We ran HSE06 on hexagonal LiTl$_{2}$LuF$_{6}$ (space group P6$_{3}$mc) and found that its magnetization M is 0.00 μB/atom.

When tetragonal Nb$_{4}$Rh$_{5}$As$_{5}$ (space group I$\bar{4}$) is calculated with r²SCAN, the magnetization M is 0.00 μB/atom.

We ran r2SCAN+U on monoclinic HgMn$_{3}$O$_{6}$ (space group P2/m) and found that its magnetization M is 0.93 μB/atom.

We ran r²SCAN on cubic NaGdRhH$_{6}$ (space group F$\bar{4}$3m) (remark: the magnetic order is undecided) and found that its magnetization M is 0.00 μB/atom.

When orthorhombic Rb$_{2}$Li$_{3}$AlO$_{4}$ (space group Ibam) is calculated with r²SCAN, the magnetization M is 0.00 μB/atom.

We ran optB86b-vdW on tetragonal Ti$_{2}$AgAl (space group I4/mmm) (remark: the magnetic order is undecided) and found that its magnetization M is 0.00 μB/atom.

When BaPt(BO3)2 (space group R-3) is calculated with r2SCAN+rVV10, the magnetization M is 0.00 μB/atom.

We ran PBE on orthorhombic CsSbF$_{6}$ (space group Cmcm) and found that its magnetization M is 0.00 μB/atom.

When Rb2PdBr5 (space group P4/mmm) is calculated with HSEsol, the magnetization M is 0.00 μB/atom.

When tetragonal UGeP (space group P4/nmm) is calculated with r²SCAN, the magnetization M is 0.00 μB/atom.

When Ca5SiSb2 (space group R-3m) is calculated with r²SCAN, the magnetization M is 0.00 μB/atom.

We ran PBE on orthorhombic BeHF$_{3}$ (space group Pnma) and found that its magnetization M is 0.00 μB/atom.

When triclinic LuHfTaO$_{6}$ (space group P$\bar{1}$) is calculated with HSE06, the magnetization M is 0.00 μB/atom.

When monoclinic Na$_{3}$SbF$_{6}$ (space group C2/m) is calculated with r²SCAN, the magnetization M is 0.00 μB/atom.

When hexagonal LiScGe (space group P6$_{3}$mc) is calculated with r²SCAN, the magnetization M is 0.00 μB/atom.

We ran r²SCAN on tetragonal Ba$_{9}$Sr$_{11}$O$_{20}$ (space group P4/mmm) and found that its magnetization M is 0.00 μB/atom.

When SrRhGe (space group Pnma) is calculated with r²SCAN, the magnetization M is 0.00 μB/atom.

When triclinic Mg$_{3}$Cu$_{4}$Be$_{5}$ (space group P1) is calculated with r²SCAN, the magnetization M is 0.00 μB/atom.

We ran r²SCAN on rhombohedral KNa$_{2}$Cu$_{3}$P$_{2}$ (space group R$\bar{3}$m) and found that its magnetization M is 0.00 μB/atom.

We ran HSE06+D3 on tetragonal KPbIF$_{2}$ (space group I4mm) and found that its magnetization M is 0.00 μB/atom.

We ran r2SCAN+rVV10 on PbFe2O4·H2O (space group Cm) and found that its magnetization M is 0.00 μB/atom.

We ran r²SCAN on orthorhombic NdMg$_{5}$PdPt$_{2}$ (space group Amm2) (remark: 4f moments left out) and found that its magnetization M is 0.00 μB/atom.

When tetragonal Mn$_{2}$FeF$_{6}$ (space group P4$_{2}$/mnm) is calculated with r2SCAN+U, the magnetization M is 0.00 μB/atom.

When tetragonal KNaV$_{2}$N$_{4}$ (space group P4/nmm) is calculated with r2SCAN+rVV10, the magnetization M is 0.00 μB/atom.